Simulation summary

Q: What does PBEsol+DMFT give for GdNiP (P63/mmc)?
A: The maximum PM-phase persistent d-shell moment is 0.024 μ_B and the instantaneous d-shell moment (maximum over sites) is 0.984 μ_B.

Task: estimate the LDA result for Br₃RbTl (#148).
Answer: theoretical width of the largest electronic gap close to E_F 1.656 eV and theoretical energy gap between occupied and unoccupied states 0.843 eV

Q: What does r²SCAN give for a neutral vacant S site (Va_S) (site 4 of 8) in HfS₈Sn₃ (#6) (pure-element reservoirs, 24-atom supercell) (remark: doubtful: it includes the strain energy of another functional's geometry)?
A: The E_f is 1.84 eV.

Q: What does GAM give for CaMg₁₁Pd (#2)?
A: The near-Fermi-level density of states (DOS, window half-width ≈ 0.4 eV) is 0.492 states/eV per atom.

Task: estimate the HSE06 result for AsCoS(010) (#29) (11.0 Å thick film).
Answer: theoretical smallest valence-to-conduction band gap at the same k-point 1.105 eV

Task: estimate the PBEsol+DMFT result for AgV₂Zr₃ (#123).
Answer: maximum PM-phase persistent d-shell moment 1.168 μ_B, instantaneous d-shell moment (maximum over sites) 2.210 μ_B and quasiparticle mass enhancement 1.873

Task: estimate the rMS-RPBEl result for B₅CSi₄Ti₁₀ (#6).
Answer: near-Fermi-level density of states (DOS, window half-width ≈ 0.4 eV) 0.456 states/eV per atom

Task: estimate the BEEF-vdW result for a neutral Cd-on-Zn antisite (Cd_Zn) (site 1 of 2) in Cd₂S₂SeZn (#8) (24 atoms per supercell).
Answer: theoretical width of the largest electronic gap close to E_F 0.980 eV and theoretical energy gap between occupied and unoccupied states 0.980 eV

Q: What does SCAN+rVV10 give for I on the S site (I_S) in In₃SSe₂ (#12) (1/6 substitution) (remark: doubtful: it includes the strain energy of another functional's geometry)?
A: The substitution energy is 1.13 eV.

Q: What does r²SCAN give for Y on the Hf site (Y_Hf) (7-fold site) in AgHf₅Sn₃ (#193) (1/20 substitution)?
A: The lattice parameter a is 8.658 Å, the cell parameter along the c axis is 5.886 Å, the average distance from the impurity site to the 7 nearest atoms is 3.022 Å and the relative change in volume per atom is 1.164 %.

Task: estimate the HSE06 result for Mg5ZnO6 (P-4m2).
Answer: theoretical width of the largest electronic gap close to E_F 4.019 eV and theoretical energy gap between occupied and unoccupied states 4.019 eV

Task: estimate the GGA-PBEsol result for Fe on the Li site (Fe_Li) (site 1 of 2) in Föppl-structure LiO (1/36 substitution).
Answer: substitution energy 2.97 eV

Q: What does BEEF-vdW give for In substituting for Cd (next to 2 Se and 2 Te) in MgCd2SeTe2 (Imm2) (1 in 10)?
A: The theoretical width of the largest electronic gap close to E_F is 0.710 eV and the theoretical energy gap between occupied and unoccupied states is 0.000 eV.

Q: What does GGA-PBEsol give for MnN₂Ni (#122)?
A: The mean atomic volume is 9.5 Å³/atom.

Task: estimate the HSE06 result for AlAuSc (#190).
Answer: mean atomic volume 18.5 Å³/atom

Q: What does r²SCAN give for the (110) surface of Lu3Ru2Ge3 (Cmcm) (7.8 Å film)?
A: The near-Fermi-level density of states (DOS, window half-width ≈ 0.2 eV) is 0.571 states/eV per atom.

Q: What does r²SCAN give for a neutral vacant Al site (Va_Al) (site 1 of 3) in Al₄PdPt₃Sr₂ (#115) (pure-element reservoirs, 30-atom supercell)?
A: The E_f is 2.06 eV.

Q: What does r²SCAN give for Cu₂Pd(001) (#139) (8.9 Å thick film)?
A: The near-Fermi-level density of states (DOS, window half-width ≈ 0.2 eV) is 0.309 states/eV per atom.

Task: estimate the PBEsol0 result for F₃FrK₂ (#164).
Answer: theoretical width of the largest electronic gap close to E_F 7.840 eV and theoretical energy gap between occupied and unoccupied states 7.840 eV

Task: estimate the r2SCAN+D3(BJ) result for a neutral S interstitial in Hf3ZrS5Te3 (P3m1) (48-atom cell, from the pure elements).
Answer: E_f 1.16 eV

Q: What does r2SCAN+D3(BJ)-ATM give for a neutral Pd-on-Zr antisite (Pd_Zr) (site 2 of 2) in AsPdZr (#194) (36 atoms per supercell)?
A: The theoretical energy gap between occupied and unoccupied states is 0.000 eV.

Q: What does PBEsol+DMFT give for Be on the Cr site (Be_Cr) in C11b AlCr₂ (1/18 substitution)?
A: The maximum PM-phase persistent d-shell moment is 0.292 μ_B and the instantaneous d-shell moment (maximum over sites) is 1.979 μ_B.

Q: What does r2SCAN+D3(BJ) give for BaIrO₃(101̄0) (#186) (9.9 Å thick film)?
A: The near-Fermi-level density of states (DOS, window half-width ≈ 0.2 eV) is 0.425 states/eV per atom.

Task: estimate the BEEF-vdW result for B2NP (P-4m2).
Answer: v_t (polycrystal) 8.091 km/s and Debye temperature from elastic wave velocities 1286 K